DFT results

When the reaction AlI2* + CuI* → AlI3* + Cu* on Al/Cu-terminated η2-CuAl(001) (axes b < c < a) is calculated with harmonic transition-state theory on rev-vdW-DF2 (remark: this method missed its lab check on barriers; a lower path, on which other bonds change too, may exist), the common logarithm of the rate constant of the forward reaction in s⁻¹ per site, at 200 °C and unit coverages is 3.5, the common logarithm of the rate constant of the forward reaction in s⁻¹ per site, at 300 °C and unit coverages is 5.1, the common logarithm of the rate constant of the forward reaction in s⁻¹ per site, at 400 °C and unit coverages is 6.2 and the log10 of the site-normalized backward rate constant in s⁻¹ at unit coverages, 300 °C is 8.6.

We ran harmonic transition-state theory on optB88-vdW//rev-vdW-DF2 on adsorbed Rh(acac)(CO)2 → adsorbed Rh(CO)2 + adsorbed acac on Rh(111) pre-covered by C2H5 at 5.1 nm⁻² (1.57 nm² cell, acac: acetylacetonate) (remark: the same calculation in rev-vdW-DF2 missed its lab check on clean surfaces' barriers; the barrier may be too high, as the path starts above the reactants' lowest state; a lower path may have been missed; may be too fast, as any rise to the separated fragments isn't counted) and found that its log10 of the forward rate coefficient in s⁻¹ at 200 °C is -12.3, its log10 of the forward rate coefficient in s⁻¹ at 300 °C is -8.1, its log10 of the forward rate coefficient in s⁻¹ at 400 °C is -5.1 and its log₁₀ of the reaction probability per gas-surface collision at 300 °C, without blocking by the layer is -13.5.